First-principles data

| compound | system | theory | remark | core-level N 1s binding energy (from the Fermi level, calibrated to one measured line) [eV] |
|---|---|---|---|---|
| bare Cu(111) | N atom (bonded to C and Mo) of intact adsorbed Mo(NtBu)2(NMe2)2, coverage 0.67 per nm² | PBEsol ΔSCF on r2SCAN+rVV10 geometries | its lab check passed, but had no case like this; a charge-transfer final state, so the main line may lie higher | 397.46 |